First-principles data

Crystal; Symmetry; Case; Theory; Remark; Result
rhombohedral ZnSn3S4; No. 166; -; r2SCAN; -; density of states within about 0.2 eV of the Fermi level 0.069 states/eV per atom
rhombohedral Ti6CSb; No. 148; -; r2SCAN+SOC; -; density of states within about 0.2 eV of the Fermi level 0.579 states/eV per atom
B2 AlRu; -; -; MS2; -; "density of states within about 0.2 eV of the Fermi level 0.784 states/eV per atom; mean Fermi velocity 5.586 10⁵ m/s"
monoclinic In3Te2S2; No. 12; -; PBEsol; -; density of states within about 0.2 eV of the Fermi level 0.196 states/eV per atom
cubic CuUBa2O6; No. 225; -; r2SCAN; -; density of states within about 0.2 eV of the Fermi level 0.771 states/eV per atom
hexagonal GaHgMn4C2; No. 187; -; r2SCAN; -; "density of states within about 0.2 eV of the Fermi level 0.349 states/eV per atom; spin polarisation near the Fermi level -26.12 %; largest spin moment on one atom 2.880 μB"
orthorhombic Al2In2NAs3; No. 38; -; SCAN; doubtful: the average over energy may be far from the value at the Fermi level itself, and can even change the other way; density of states within about 0.2 eV of the Fermi level 0.102 states/eV per atom
trigonal Al3AgTi; No. 156; at 5 GPa; PBEsol; -; density of states within about 0.2 eV of the Fermi level 0.612 states/eV per atom
monoclinic Au5Ru; No. 12; -; N12; -; density of states within about 0.2 eV of the Fermi level 0.581 states/eV per atom
tetragonal Ni2Mo2W; No. 107; -2.4% uniaxial deformation along [001]; TASK; -; density of states within about 0.2 eV of the Fermi level 0.294 states/eV per atom
Lu4PAsSb2; P2/m; -; r2SCAN-L; -; density of states within about 0.2 eV of the Fermi level 0.124 states/eV per atom
cubic SnTi3; No. 221; -; r2SCAN; -; density of states within about 0.2 eV of the Fermi level 1.216 states/eV per atom
orthorhombic MoTa4Hf; No. 38; keeping the Ta4NbMo lattice; PBEsol; -; density of states within about 0.2 eV of the Fermi level 1.283 states/eV per atom
rhombohedral InPS2; No. 166; -; HSE06; -; "density of states within about 0.2 eV of the Fermi level 0.188 states/eV per atom; mean Fermi velocity 8.162 10⁵ m/s"
Mo2Ir; Cmcm; on the lattice of Fe2Ir; r2SCAN; -; density of states within about 0.2 eV of the Fermi level 0.647 states/eV per atom
tetragonal Al2Mn2Ba; No. 139; -; optB86b-vdW; -; "density of states within about 0.2 eV of the Fermi level 1.361 states/eV per atom; largest spin moment on one atom 3.213 μB"